Crystal; Symmetry; Theory; Computed band gap [eV]
BaNaSF; P4/nmm; vdW-DF2; 3.4